We ran r²SCAN+rVV10 on the reaction Al-O + CH3OH → Al-OCH3 + H-O of one molecule with one Al-O bond in Al2O3 glass (at one 1.73 Å bond picked for a low transition state, with the attacked Al bonded to 4 O, and the leaving O to 3 Al at angles of 127° and 134° to the bond, with the molecule beside it, before it reacts) (remark: a learned potential made the glass; other bonds change too) and found that its internuclear distance r between the attacked aluminum and the leaving oxygen is 1.72 angstrom, its distance between the attacked Al and the O of the molecule is 2.87 angstrom, its O(molecule)–H(transferred) distance is 1.02 angstrom and its r(leaving O···transferred H) is 1.56 angstrom.